Computed values

GGA-PBEsol gives VMo<sub>2</sub> (Cmcm) a wavenumber of the lowest-lying optical phonon at the Brillouin zone centre (negative if imaginary) of 153.1 cm⁻¹. MACE-MPA-0 (machine-learned potential) gives HfNiAuAl (P-3m1) a wavenumber of the lowest-lying optical phonon at the Brillouin zone centre (negative if imaginary) of 80.74 cm⁻¹. MACE-MPA-0 (machine-learned potential) predicts that MgIrZn<sub>2</sub> (I4/mmm) has a wavenumber of the lowest-lying optical phonon at the Brillouin zone centre (negative if imaginary) of 108.4 cm⁻¹. GGA-PBEsol gives CsZnI<sub>3</sub> (C2/m) a wavenumber of the lowest-lying optical phonon at the Brillouin zone centre (negative if imaginary) of 16.69 cm⁻¹, a mean high-frequency relative permittivity of 3.761 and a zero-frequency electronic refractive index (directional average) of 1.939. PET-OMAD-S (machine-learned potential) predicts that ordered InP<sub>0.6</sub>Sb<sub>0.4</sub> (C2) has a wavenumber of the lowest-lying optical phonon at the Brillouin zone centre (negative if imaginary) of 53.02 cm⁻¹. GGA-PBEsol gives SrAu<sub>3</sub>Sn<sub>2</sub> (C2/m) a wavenumber of the lowest-lying optical phonon at the Brillouin zone centre (negative if imaginary) of 26.46 cm⁻¹. GGA-PBEsol gives Y<sub>2</sub>AuP<sub>2</sub>O (C2/m) a wavenumber of the lowest-lying optical phonon at the Brillouin zone centre (negative if imaginary) of 36.81 cm⁻¹. rVV10 predicts that CrSb<sub>3</sub>S<sub>8</sub> (R-3m) has a wavenumber of the lowest-lying optical phonon at the Brillouin zone centre (negative if imaginary) of 60.36 cm⁻¹. MACE-MPA-0 (machine-learned potential) gives Cs<sub>2</sub>SrPb<sub>2</sub>Se<sub>4</sub> (C2/m) a wavenumber of the lowest-lying optical phonon at the Brillouin zone centre (negative if imaginary) of 22.03 cm⁻¹. GGA-PBEsol predicts that NaAgIn<sub>2</sub>Te<sub>4</sub> (I-42m) has a wavenumber of the lowest-lying optical phonon at the Brillouin zone centre (negative if imaginary) of 27.81 cm⁻¹. PET-OMat-S (machine-learned potential) gives CoAl6Ge2 (P-62m) a wavenumber of the lowest-lying optical phonon at the Brillouin zone centre (negative if imaginary) of 60.11 cm⁻¹. MACE-MPA-0 (machine-learned potential) gives FeIrB (Fdd2) a wavenumber of the lowest-lying optical phonon at the Brillouin zone centre (negative if imaginary) of 81.49 cm⁻¹. PET-OMAD-S (machine-learned potential) gives Mg<sub>5</sub>IrPd<sub>4</sub> (P4/mmm) a wavenumber of the lowest-lying optical phonon at the Brillouin zone centre (negative if imaginary) of 58.06 cm⁻¹. EAM (force field) predicts that Ag<sub>2</sub>Cu<sub>5</sub> (R-3m) has a wavenumber of the lowest-lying optical phonon at the Brillouin zone centre (negative if imaginary) of 41.07 cm⁻¹. GGA-PBEsol predicts that Nb<sub>8</sub>V<sub>2</sub>Mo (C2/m) has a wavenumber of the lowest-lying optical phonon at the Brillouin zone centre (negative if imaginary) of 95.45 cm⁻¹. bond-order (force field) predicts that Cd3ZnTe4 (Pmc21) has a wavenumber of the lowest-lying optical phonon at the Brillouin zone centre (negative if imaginary) of 34.22 cm⁻¹.